Calculated properties

Compound  Symmetry  Case  Method  Remark  Result
TiSi2  Fddd  Br trapped at a vacancy of Si  DFT (r2SCAN)  not checked against measurements  log10 of the vacancies per host atom needed to trap half of the Br (100 °C) -64.3; log10 of the vacancies per host atom needed to trap half of the Br (400 °C) -35.7; log10 of the vacancies per host atom needed to trap half of the Br (800 °C) -22.4
cuprite Cu$_2$O  -  arsenic-on-copper substitution  r²SCAN with HSE06 band edges  a charge may not be stable; a further charge may be stable  lowest stable charge -2 e
F-terminated α-cristobalite SiO$_2$(101) (4.9 F nm⁻²)  -  etch step (*O)3SiF + H(g) → (*O)2SiHF + *O• (H• breaking the Si-O back bond, from the Si side), 1.63 nm² cell  transition-state theory on r²SCAN+rVV10  this method missed its lab check on barriers; a lower path may exist; semilocal DFT tends to lower or remove radicals' barriers; the saddle may be that of another motion  log10 of the rate of crossing the barrier in s⁻¹ (from the gas at 1 Torr, per free site, 25 °C) -27.3; log10 of the rate of crossing the barrier in s⁻¹ (from the gas at 1 Torr, per free site, 250 °C) -13.4; log10 of the rate of crossing the barrier in s⁻¹ (from the gas at 1 Torr, per free site, 600 °C) -6.1
C$_2$H$_6$ on Ru(0001) with every fcc hollow filled by H  -  coverage 0.99 per nm², intact  r²SCAN+rVV10  not checked against measurements  adsorption energy (negative if bound) -0.23 eV
single Ir adatom on clean TiN(100)  -  -  rev-vdW-DF2  the same calculation in r2SCAN+rVV10 missed its lab check on barriers  hopping diffusion barrier in the easiest direction 0.580 eV
surface obtained by adsorbing 6.0 HCl per nm² on bare a-InGaZnO$_4$  -  removal of one surface atom as H2O(g), 1.16 nm² cell  r²SCAN+rVV10  not checked against measurements; a rebuilt layer, which a real surface needn't reach; an upper bound; one patch of a glass that a learned potential made  removal energy (at the easiest site found, with any ligands taken from the surface) 1.16 eV
amorphous Al2O3 with 7.2 OH per nm²  -  reaction O-H* + MoCp2H2 → O-MoH2(C5H5)* + CpH (MoCp2H2 = bis(cyclopentadienyl)dihydridomolybdenum) at a full inhibitor layer of aniline (bound by aniline + OH* → C6H6N* + H2O; 4.5 per nm²), less one molecule per cell,, 1.11 nm² cell, gas at 10 Pa  transition-state theory on r²SCAN+rVV10  not checked against measurements; from a constrained structure, not a true saddle; one patch of a glass that a learned potential made; the final products' energy is unknown; the slab has a lower form; with estimated vibrations  log10 of the net rate per site in s⁻¹, ignoring competing reactions (150 °C) -66.2; log10 of the net rate per site in s⁻¹, ignoring competing reactions (250 °C) -53.7; log10 of the net rate per site in s⁻¹, ignoring competing reactions (350 °C) -45.2
indium gallium oxide (amorphous, 1 In per 1 Ga)  -  Ga atom (bonded to 5 O; 3.65 Å from the defect) at interstitial H (charge +1; as a hydroxyl; nearest metals In at 2.6 Å, In at 2.7 Å, Ga at 2.8 Å, In at 2.8 Å and Ga at 2.9 Å)  LAK on r²SCAN geometries  such values missed their lab check; a learned potential made the glass  quadrupole coupling C_Q of ⁷¹Ga -19.8 MHz
diamond-cubic Ge  Fd$\bar{3}$m  substitutional iridium impurity  hybrid DFT (HSE06)  an unsure finite-size correction; this method missed its lab check on levels  zero phonon line (hole capture at charge -1) 0.40 eV
amorphous Si3N4 with 4.3 NH2 and 4.3 NH per nm²  -  reaction [C2H3O2]* + MoF6 → F* + [C2H3O2]MoF5 at a full inhibitor layer of acetic acid (bound by AcOH + NH2* → C2H3O2* + NH3; 4.3 per nm²), 1.16 nm² cell, gas at 10 Pa  transition-state theory on r²SCAN+rVV10  not checked against measurements; from a constrained structure, not a true saddle; its edge-sharing tetrahedra may be unusually reactive; one patch of a glass that a learned potential made; the slab has a lower form; with estimated vibrations  log10 of the prefactor of the reaction from the adsorbed state in s⁻¹ (400 °C) 11.2; log10 of the rate constant of the reaction from the adsorbed state in s⁻¹ (400 °C) 3.4
hydroxylated ($\bar{1}$11) face of monoclinic-phase HfO$_2$ bearing 2.3 terminal and 2.3 bridging OH groups per square nanometer  -  surface O atom (bonded to 2 Hf, and to Hf of the adsorbate; 0.7 Å below the adsorbate-free surface's top heavy atom) beside the adsorbed product of the step O-H* + O-Hf(C5H5)(NMe2)2* → (O)2Hf(C5H5)(NMe2)* + HNMe2 (earlier: HfCp(NMe2)3 binds at O-H and loses NMe2 as HNMe2), coverage 0.76 per nm²  r²SCAN on r²SCAN+rVV10 geometries  the product may have lower forms  Bader charge of O (ground state) -1.28 e; Bader charge of O (with the core hole, counting its charge) -0.78 e
pre-reaction complex of the gas-phase ligand exchange WOF$_4$ + SiH$_2$Cl$_2$ → WOClF$_3$ + SiH$_2$ClF  -  singlet  PBE0-D3(BJ)//ωB97X-D3(BJ)  not checked against measurements  enthalpy at 298 K relative to the separated reactants -24.5 kJ/mol
single Ti adatom on the Si-terminated surface of the FeB-type TiSi(100) slab  -  ideal cut, lowest-energy termination  DFT-PBEsol  the same calculation in r2SCAN missed its lab check on pure metals' adatoms; a lower path may exist; uses lower magnetic states in which it wasn't relaxed; this ideal face wouldn't be stable in equilibrium  migration barrier (across [010]) 1.75 eV
gas-phase reaction GeH3(NEtMe) → GeH3(NHMe) + C2H4  -  -  ωB97M-V//PBE0-D3(BJ)  not checked against measurements  reaction enthalpy at 298 K 77.3 kJ/mol; Gibbs energy of reaction at 298 K and 1 bar 29 kJ/mol; Gibbs energy of reaction at 500 K and 1 bar -5 kJ/mol; Gibbs energy of reaction at 700 K and 1 bar -38 kJ/mol
the gas-phase reaction SnH2(OMe2) → SnH2 + Me2O  -  -  a collision-limit estimate on ωB97M-V//PBE0-D3(BJ)  not checked against measurements  log10 of an upper bound on the high-pressure rate constant in s⁻¹ (200 °C) 9.5; log10 of an upper bound on the high-pressure rate constant in s⁻¹ (300 °C) 10.7; log10 of an upper bound on the high-pressure rate constant in s⁻¹ (400 °C) 11.6
adsorbate-free CoSi$_2$(111) cut to expose an intact Si-Co-Si sandwich layer  -  Cl atom (in Cl3Ta; bonded to Ta) of reacted TaCl5 (split into Cl3Ta (on Co and Si), Cl (on Si) and Cl (on Co and Si)), coverage 0.91 per nm²  RPBE ΔSCF on r²SCAN+rVV10 geometries  not checked against measurements; other products may be lower  core-level Cl 2p3/2 binding-energy shift (relative to Cl bonded to Ta in gaseous TaCl5, the mean over its unlike such atoms, after adding the adsorbate-free surface's work function) -2.72 eV
CH$_3$O/γ-TiAl(110) (Al-terminated)  -  -  r²SCAN+rVV10//rev-vdW-DF2  the same calculation in rev-vdW-DF2 missed its lab check; the slab's lower magnetic state isn't used  formation energy (against CH4(g), H2O(g) and H2(g)) -0.15 eV
anatase TiO2 with 2 Y for Ti and 2 interstitial H in 8 formula units  -  lowest arrangement found, stress-free, space group P1  r²SCAN+rVV10  not checked against measurements; the anatase cell is partly reconstructed  calculated band gap 2.97 eV
Pt$_2$Si  I4/mmm  0.2 at.% excess Pt  RPBE + dilute-defect thermodynamics  the same calculation in r2SCAN missed its lab check on diffusion in compounds  effective activation energy at 300 °C of diffusion by the Pt vacancy, formation plus migration (along c) 3.14 eV; effective activation energy at 300 °C of diffusion by the Pt interstitial, formation plus migration (along c) 2.85 eV
2×1-reconstructed Si(001), otherwise Cl-terminated  -  reaction SiH4(g) → SiH3* + H* (dissociative adsorption) at the two atoms of one dimer (bare Si and bare Si), 2.36 nm² cell  HSE06-D3(BJ)//r²SCAN+rVV10 with a CCSD(T) cluster correction  not checked against measurements  adsorption energy before reaction (negative if bound) -0.52 eV; reaction energy (from the separated reactants to the product) -2.39 eV
gas-phase TaCl$_4$(NH$_2$) fragmentation yielding TaCl$_4$ and NH$_2$  -  -  r²SCAN-D4//ωB97X-D3(BJ)  not checked against measurements  bond dissociation energy at 0 K 3.61 eV
AlN  P6$_3$mc  recoiling N atom, wurtzite structure, bonded to 4 Al, 192-atom cell at 0 K, kicked along [-0.37 1 -0.63 0.32], 20° from pointing at a bonded neighbour, on a line that passes 0.7 Å from the Al atom 1.8 Å ahead, one trajectory after a recoil of 39.1 eV  DFT (r2SCAN)  not checked against measurements  potential energy over the perfect crystal's (at the trajectory's highest frame) 30.49 eV
cyclo[C(CHCH$_3$)CHCHCHCHCH]* → cyclo[C(CHCH$_2$)CHCHCHCHCH]* + H* on Mo(321)  -  -  r²SCAN+rVV10//rev-vdW-DF2  the same calculation in rev-vdW-DF2 missed its lab check  activation barrier from the adsorbed reactant 0.34 eV
IrAl  Pm$\bar{3}$m  free-standing 0.42 nm thick (110) film, 2 atomic layers, 300 K, current along [1-10]  PBEsol + non-self-consistent spin-orbit coupling on rescaled r²SCAN geometries  not checked against measurements  ballistic conductance per width (Fermi level shifted by -0.2 eV) 4.80 G₀/nm; ballistic conductance per width (Fermi level shifted by -0.1 eV) 6.01 G₀/nm; ballistic conductance per width (Fermi level shifted by +0.1 eV) 5.81 G₀/nm; ballistic conductance per width (Fermi level shifted by +0.2 eV) 5.64 G₀/nm
gaseous FeOF⁺  -  quintet, cation of: fluorooxoiron  ωB97M-V//ωB97X-D3(BJ)  a ground state's spin is unsure  electronic energy of the septet relative to the quintet 0.16 eV
O at the coincidence interface of Rh(111) with O-terminated α-quartz SiO2(0001)  -  most stable site, one solute atom per 0.81 nm², matched at 13:4 surface cells, rotated by 13.9°, SiO2 strained by -1.5% and -1.5%  DFT (r2SCAN)  an idealized interface, with no sites tried inside the SiO2  shortest O-Rh distance from the solute 1.89 Å; shortest O-O distance from the solute 2.46 Å; Bader charge of the O solute -0.76 e; Voronoi volume of the O solute 11.7 Å³
a-InGaZnO (In:Ga:Zn = 2:3:1)  -  O atom (bonded to 2 In and 1 Ga at 1.87 to 2.09 Å), defect-free, quenched sample 1  LAK on r²SCAN geometries  such values missed their lab check; a learned potential made the glass  quadrupole coupling C_Q of ¹⁷O 5.39 MHz
isolated neutral Al–V atom pair  -  lowest electronic state found, spin-unrestricted  scalar-relativistic Hartree-Fock  unlike r2SCAN's  net number of unpaired spins (0.8 Å apart) 6; net number of unpaired spins (0.9 Å apart) 6; net number of unpaired spins (1 Å apart) 6; net number of unpaired spins (1.1 Å apart) 6; net number of unpaired spins (1.3 Å apart) 6; net number of unpaired spins (1.4 Å apart) 6
cyclo-C(CH$_2$)CHCHCHCH adsorbed on Ir(111)  -  -  rev-vdW-DF2  this method missed its lab check on binding energies  harmonic free energy of adsorption at 10 Pa (200 °C) -2.26 eV; harmonic free energy of adsorption at 10 Pa (300 °C) -1.96 eV; harmonic free energy of adsorption at 10 Pa (400 °C) -1.66 eV
NiSi  Pnma  nickel vacancy  r²SCAN + transition-state theory with r²SCAN vibrations  this method missed its lab check on diffusion in compounds; a lower path may exist  log10 of the defect's own diffusion coefficient in cm²/s at 300 °C (along b) -19.8
oxygen occupying an interior nitrogen site in suspended monolayer WSi$_2$N$_4$  -  -  rev-vdW-DF2  not checked against measurements  formation energy when neutral (from O2 gas and N2 gas) -0.14 eV
wurtzite GaN  P6$_3$mc  gallium-vacancy-assisted migration of gallium-site beryllium, path: the lowest for long-range travel within one plane, charge -4  DFT (r2SCAN)  the pair may not be bound; a rival form or path lies close; not checked against measurements  migration volume (positive if pressure raises the barrier) 6.0 Å³; slope of the migration barrier with tensile biaxial strain in the (001) plane -171 meV/%; slope of the migration barrier with tensile strain under uniaxial stress along [100] (minimum over orientations) -77 meV/%; slope of the migration barrier with tensile strain under uniaxial stress along [100] (maximum over orientations) -48 meV/%